Calculated properties

With HSE06, we obtain for Rb5Sc3Mo2S10 [C2/m] a computed band gap of 1.84 eV.
Calculations on monoclinic Pb2MnTeO6 [C2/m, #12] with r2SCAN+U yield a largest atomic moment of 4.21 μB, a magnetisation of 0.00 T and a lead of parallel spins over the best other order of -27 meV per magnetic atom.